Calculated properties

amorphous gallium-zinc oxide (1:1 Ga:Zn), Ga atom (neighbours O at 1.82, 1.83, 1.83 and 1.98 Å; nearest metal Ga at 3.00 Å; 4.38 Å from the defect) at an O vacancy with one H 3.2 Å away (charge 0; as H on metal; the missing O was bonded to 2 Ga and 1 Zn; the metals nearest to the vacant site are Ga at 1.6 Å, Zn at 1.7 Å, Zn at 2.6 Å, Ga at 3.1 Å and Ga at 3.2 Å) | LAK on r2SCAN geometries (remark: not checked against measurements; a learned potential made the glass; the isotropic part lacks core polarization; this form is never the stable one in HSE06) | isotropic hyperfine parameter for ⁶⁹Ga: 21.5 MHz | principal value of A(⁶⁹Ga) with the smallest magnitude: 19.9 MHz | intermediate-magnitude principal component of the gallium-69 hyperfine interaction: 20.0 MHz | principal ⁶⁹Ga HFCC (largest in magnitude): 24.7 MHz
α-quartz silicon(IV) oxide, Zr atom occupying a Si lattice site complexed with a C atom occupying an O lattice site (Zr(Si)–C(O)), charge +1, spin 1/2, about C1 symmetry, nucleus: Zr with 5 O at 1.89 to 2.58 Å and 1 C at 2.13 Å, part of the defect, 2.13 Å from the atom with the most spin | HSE06 hybrid DFT (remark: a lower, rearranged state exists) | atomic f spin population ρ_f (PAW sphere): 0.001 electrons